Simulation summary

* hexagonal NbKS₂ in P-6m2, #187: DFT-PBEsol Debye temperature derived from elastic moduli 421.4 K
* tetragonal AlCuV in P4/nmm, #129: DFT-PBEsol DOS within ~0.2 eV of E_F 0.498 states/eV per atom, G_Hill 80.68 GPa, Young's modulus E in the Hill approximation 205.6 GPa, second-order elastic constant C11 218.4 GPa, second-order elastic constant C12 132.5 GPa, second-order elastic constant C13 106.5 GPa
* tetragonal AlP in P4₂/mnm, #136, +3% biaxial strain in the (100) plane, other dimensions held: DFT-PBEsol low-frequency dielectric constant 10.7 [experiment: unstrained AlP (zincblende, F-43m): static permittivity 9.8 (298 K)]
* orthorhombic Rh₆Li₃SiGe₂ in Immm, #71: PET-MAD-S 1.6 (machine-learned potential) G_Hill 103.7 GPa, Young's modulus E in the Hill approximation 258.9 GPa, frequency of the highest optical mode at Γ in the computed cell 486.4 cm⁻¹, enthalpy of mixing ΔH_mix from the Fm-3m end members LiRh₂Ge and LiRh₂Si 1.746 meV/atom, Poisson's ratio (Hill) 0.248, isotropic aggregate V_P 5.826 km/s